* V_O defect in the interface region of a-Al₂O₃ on a-InGaZn₄O₇, z = 1.4 Å into a-InGaZn₄O₇ (z = 0 at interface 2), bonding neighbors: 2 In, 2 Zn: HSE06 hybrid DFT (remark: one site in one model; a metastable level; the glass itself may hold the carrier; this method missed its lab check) defect level (+1/0) above EV of a-InGaZn₄O₇ 1.99 eV, EC − Et (+1/0, a-InGaZn₄O₇) 0.49 eV, defect level (+1/0) above EV of a-Al₂O₃ 2.13 eV, EC − Et (+1/0, a-Al₂O₃) 3.31 eV
* Zn vacancy with added 2 H near the interface of amorphous HfO₂ on amorphous InGaZn₄O₇, depth in a-InGaZn₄O₇ = 2.2 Å, relative to interface 1: HSE06 hybrid DFT (remark: one site in one model; a metastable level; the passivant doesn't stay bonded at the defect; the defect moves or rebonds away from this site; includes a wider rearrangement of the stack; this method missed its lab check) defect level (+2/0) above EV of a-InGaZn₄O₇ 1.46 eV